Simulation summary

When the Al(C2H5)I2* → AlI2* + C2H5* step on Al-terminated D0₂₃ ZrAl3(110) is calculated with RPBE//rev-vdW-DF2 (remark: this method puts whole depositions too far uphill), the reaction energy for separately adsorbed reactants and products is -0.02 eV.

We ran RPBE//rev-vdW-DF2 on the reaction Mo(CH2CHCH2)Cp(CO)2* + O* → Mo(CH2CCH2)Cp(CO)2* + OH* on Mo(111) (remark: this method puts whole depositions too far uphill) and found that its reaction energy for separately adsorbed reactants and products is -0.13 eV.

When Al(C2H5)3Cl* dissociation to Al(C2H5)2Cl* + C2H5* on NiAl(100)-Al is calculated with optB88-vdW//rev-vdW-DF2 (remark: this method puts whole depositions too far uphill), the reaction energy for separately adsorbed reactants and products is -0.87 eV.

We ran RPBE//rev-vdW-DF2 on the reaction Co(acac)3* + H* → Co(acac)2* + Hacac* on Al/Co-terminated CoAl(110) (Hacac: acetylacetone (enol), acac: acetylacetonate) (remark: this method puts whole depositions too far uphill; the program warned about an electronic state) and found that its reaction energy for separately adsorbed reactants and products is -0.26 eV.

We ran r2SCAN+rVV10//rev-vdW-DF2 on dissociation of adsorbed SiHCl3 into adsorbed SiCl3 and adsorbed H on Ni-terminated δ-Ni2Si(100), axes ordered b < a < c, at a PF3 precoverage of 2.9 nm⁻² (1.05 nm² cell) (remark: not checked against measurements; the layer rearranges into a higher form than its reference, and a lower one may exist; an adsorbed state may be short-lived; it may split as it lands) and found that its reaction energy for separately adsorbed reactants and products is -0.60 eV.

We ran r2SCAN+rVV10//rev-vdW-DF2 on the reaction Ti(N(CH3)2)2Cl2* + SiH3* → Ti(N(CH3)2)2Cl* + SiH3Cl* on Si-terminated C49-TiSi2(021) (axes a < c < b) (remark: this method puts whole depositions too far uphill) and found that its reaction energy for separately adsorbed reactants and products is 0.98 eV.

We ran r2SCAN on r2SCAN+rVV10 geometries on the reaction Si-O + HCl → Si-Cl + H-O of one molecule with one Si-O bond in a-SiO2 (normal density, bond-switching model) (at one 1.61 Å bond picked as typical, with the attacked Si bonded to 4 O, and the leaving O to 2 Si at an angle of 146° to the bond) (remark: the same calculation in r2SCAN+rVV10 missed its lab check on reaction energies; the glass is a bond-switching model; the attacked bond doesn't fully break) and found that its ΔEr with respect to the isolated gas molecule and the empty glass host (exothermic if < 0) is 1.46 eV.

When the bond scission of adsorbed Rh(CH2CHCH2) that gives Rh(CH2CHCH)* and H* on rhodium (100) is calculated with RPBE//rev-vdW-DF2 (remark: this method puts whole depositions too far uphill), the reaction energy for separately adsorbed reactants and products is -0.07 eV.

We ran r2SCAN+rVV10//rev-vdW-DF2 on the surface reaction CoCl(ads) → Co(ads) + Cl(ads) on Co/Si-terminated CoSi2(110) (remark: this method puts whole depositions too far uphill) and found that its reaction energy for separately adsorbed reactants and products is -0.54 eV.

We ran rev-vdW-DF2 on the elementary step SiH2N(C(CH3)(NCH3))(CH3)* → SiH2* + Me-amd* on Ni/Si-terminated NiSi(010), axis setting b < a < c (Me-amd: N,N'-dimethylacetamidinate) (remark: not checked against measurements) and found that its reaction energy for separately adsorbed reactants and products is -0.69 eV.

When the dissociation of Al(Me-amd)Cl* into Al(Me-amd)* and Cl* on Al/Ru-terminated RuAl(110) (Me-amd: N,N'-dimethylacetamidinate) is calculated with r2SCAN+rVV10//rev-vdW-DF2 (remark: this method puts whole depositions too far uphill; the slab's lower magnetic state isn't used), the reaction energy for separately adsorbed reactants and products is 0.11 eV.

We ran RPBE//rev-vdW-DF2 on *HfH(NH)Cl → *Hf(NH)Cl + *H on the Hf/N-terminated HfN(100) facet (remark: this method puts whole depositions too far uphill) and found that its reaction energy for separately adsorbed reactants and products is 0.37 eV.